DFT (r2SCAN) predicts that the thallium calcium vanadium oxide TlCaVO4 (space group Pnma) has a bulk modulus of 68 GPa. r²SCAN+rVV10 gives the Ba-Y-Ga compound BaY4Ga5 (space group Cmcm) a bulk modulus of 39 GPa. DFT (r2SCAN) gives H2 La1 N1 Pd1 (space group P4/mmm) a bulk modulus of 136 GPa. DFT (r2SCAN) gives the lithium technetium phosphide LiTcP (space group P4/nmm) a bulk modulus of 90 GPa. DFT (r2SCAN) gives the yttrium magnesium nitride Y3MgN (space group Pm-3m) a bulk modulus of 75 GPa. DFT (r2SCAN) predicts that B1 O4 Pa1 (space group I4_1/a) has a bulk modulus of 234 GPa. DFT (r2SCAN) gives the Fe-Pd-Pt compound Fe2Pd5Pt2 (space group C2/m) a bulk modulus of 198 GPa. r²SCAN+rVV10 gives the molybdenum cobalt boride MoCoB (space group Pnma) a bulk modulus of 335 GPa. DFT (r2SCAN) gives the lutetium zirconium carbide Lu3Zr13C14 (space group Pm-3m) a bulk modulus of 192 GPa. DFT (r2SCAN) predicts that Ag37Bi2 (space group P-3) has a bulk modulus of 90 GPa. r²SCAN+rVV10 gives the cadmium indium selenide Cd2In2Se5 (space group R3m) a bulk modulus of 44 GPa. r²SCAN+U gives Mn3(AsO4)2 (manganese orthoarsenate) (space group P2_1/c) a bulk modulus of 76 GPa. r²SCAN+U gives B16 Bi8 Fe7 O48 Pr1 (space group R-3) a bulk modulus of 146 GPa. r²SCAN+U gives SrFeO4 (strontium ferrate(VI)) (space group P2_1/c) a bulk modulus of 62 GPa. In experiments on Si3N4 (Fd-3m), the bulk modulus is 300 GPa (γ (cubic spinel), polycrystal). DFT (r2SCAN) gives gamma-Si3N4 (space group Fd-3m) a bulk modulus of 322 GPa. DFT (r2SCAN) gives the Co-Ni-Rh-Ga compound Co3NiRh4Ga8 (space group Pm-3m) a bulk modulus of 189 GPa.